Simulation summary

cubic ZnWTi2 (space group Fm-3m); PBEsol+DMFT; largest lasting moment of a d shell in the paramagnet 0.117 μB; largest instantaneous moment of a d shell 1.631 μB; mass enhancement of the quasiparticles 1.096
cubic Co2LiSi (space group Fm-3m), on the lattice of MnCo2Si; PBEsol+DMFT; largest lasting moment of a d shell in the paramagnet 0.148 μB; largest instantaneous moment of a d shell 1.377 μB; mass enhancement of the quasiparticles 1.471
cubic FeCrTi2 (space group Fm-3m); PBEsol+DMFT; largest lasting moment of a d shell in the paramagnet 1.335 μB; largest instantaneous moment of a d shell 2.337 μB; mass enhancement of the quasiparticles 1.966
orthorhombic PdMo (space group Pmma); PBEsol+DMFT; largest lasting moment of a d shell in the paramagnet 0.120 μB; largest instantaneous moment of a d shell 1.787 μB; mass enhancement of the quasiparticles 1.133
hexagonal Al2Ni3Ca (space group P6/mmm); PBEsol+DMFT; largest lasting moment of a d shell in the paramagnet 0.032 μB; largest instantaneous moment of a d shell 0.943 μB; mass enhancement of the quasiparticles 1.170
cubic nickel disilicide (NiSi2) (space group Fm-3m), +3.6% biaxial strain in the (111) plane; PBEsol+DMFT; largest lasting moment of a d shell in the paramagnet 0.000 μB; largest instantaneous moment of a d shell 0.983 μB; mass enhancement of the quasiparticles 1.072
full-Heusler Fe2MnSi, +1.6% biaxial strain in the (110) plane, other dimensions held; PBEsol+DMFT; largest lasting moment of a d shell in the paramagnet 2.727 μB; largest instantaneous moment of a d shell 3.060 μB
V2NP (space group P63/mmc); PBEsol+DMFT; largest lasting moment of a d shell in the paramagnet 0.261 μB; largest instantaneous moment of a d shell 1.823 μB; mass enhancement of the quasiparticles 1.343
trigonal NbZnF6 (space group P312), +0.8% biaxial strain in the (0001) plane; PBEsol+DMFT; largest lasting moment of a d shell in the paramagnet 0.931 μB; largest instantaneous moment of a d shell 1.326 μB
tetragonal IrRuBaAs2 (space group I-4m2); PBEsol+DMFT; largest lasting moment of a d shell in the paramagnet 0.046 μB; largest instantaneous moment of a d shell 1.456 μB; mass enhancement of the quasiparticles 1.043
MoB3 (space group R-3m); PBEsol+DMFT; largest lasting moment of a d shell in the paramagnet 0.000 μB; largest instantaneous moment of a d shell 1.714 μB; mass enhancement of the quasiparticles 1.043
cubic CuIr (space group Pm-3m); PBEsol+DMFT; largest lasting moment of a d shell in the paramagnet 0.037 μB; largest instantaneous moment of a d shell 0.485 μB; mass enhancement of the quasiparticles 1.011